Simulation summary

EAM (force field) gives Pt$_2$Cu$_3$ in #166 a G$_{Hill}$ of 44.56 GPa, a modulus of elasticity (Hill average) of 122.1 GPa, a c$_{11}$ of 230.5 GPa, a c$_{12}$ of 128.2 GPa, a c$_{13}$ of 107.5 GPa and a c$_{33}$ of 257.4 GPa.